intermetallic LiIrAl2 (Fm-3m); r2SCAN; resistivity ρ at 300 K 9.9 uOhm cm
intermetallic ScMgRhPt (P42/mmc); r2SCAN; resistivity ρ at 300 K 7.7 uOhm cm
intermetallic Ca3Mg3Pd2Pt (P-62m); r2SCAN; resistivity ρ at 300 K 10.6 uOhm cm
Ti2InB (titanium indium boride) (P63/mmc); PBEsol; resistivity ρ at 300 K 21.9 uOhm cm
NaScCu2P2 (sodium scandium copper phosphide) (P-3m1); PBEsol; resistivity ρ at 300 K 28.7 uOhm cm
intermetallic NiPd2Be3 (P4/mmm); r2SCAN; resistivity ρ at 300 K 8.0 uOhm cm
ReO3 (rhenium oxide) (P6322); PBEsol; resistivity ρ at 300 K 14.7 uOhm cm; vs observed: ReO3 (Pm-3m): resistivity 10 μΩ cm (300 K)
intermetallic LiIrAuIn4 (P4/mmm); PBEsol; resistivity ρ at 300 K 14.2 uOhm cm
PdCuBe3Al (R3m); r2SCAN; resistivity ρ at 300 K 16.2 uOhm cm
intermetallic ScCuSn (P63mc); r2SCAN; resistivity ρ at 300 K 21.2 uOhm cm
intermetallic Ta2ReTc (Fm-3m); PBEsol; resistivity ρ at 300 K 3.9 uOhm cm
intermetallic Y2AgCd (P4/mmm); r2SCAN; resistivity ρ at 300 K 33.7 uOhm cm